When rhombohedral MoV2S6 (R-3) (uniaxially strained by +0.8% along [11-20]) is calculated with DFT (LDA), the DOS within ~0.2 eV of EF is 0.569 states/eV per atom, the energy relative to the unstrained structure is 0.765 meV atom⁻¹ and the uniaxial stress σ (positive in tension) is 1.476 GPa.
When TiWGe4 (F222) is calculated with DFT-r2SCAN, the E_f is -0.09 eV atom⁻¹.
We ran DFT-HSE06 on tetragonal Tl2AlH5 (P4/mmm) and found that its E_f is 0.16 eV atom⁻¹.
We ran DFT-PBEsol on monoclinic GaAlS3 (Cc) and found that its volume is 21.3 A^3/atom.
When orthorhombic Cd4SnTe5 (Immm) (at the lattice parameters of Pb4SnTe5) is calculated with DFT-r2SCAN (remark: without LO-TO splitting), the top zone-centre optical mode is 100 1/cm.
When ScMn3Pb2 (P-3m1) is calculated with MACE-MPA-0 (machine-learned potential) (remark: not the ground state), the VRH shear modulus G is 31.12 GPa, the Hill-averaged Young's modulus is 80.52 GPa, the maximum zone-centre phonon frequency ω_max of the modelled cell is 187.0 1/cm, the Poisson's ratio (Voigt–Reuss–Hill average) is 0.294, the isotropic aggregate VP is 3.479 km s⁻¹ and the transverse sound velocity vt of the polycrystalline aggregate is 1.880 km s⁻¹.
We ran B1WC on tetragonal MgCu2GeTe4 (I-42m) and found that its calculated direct gap Eg,dir is 0.927 eV.
We ran DFT-PBEsol on tetragonal ZrTa2N (P4/nmm) and found that its phonon resistivity ρph perpendicular to c at T = 300 K is 22.95 μΩ-cm, its phonon contribution to the c-axis resistivity at 300 K is 44.73 μΩ-cm, its λep is 0.501 and its conduction-electron mean free path at 300 K is 4.360 nm.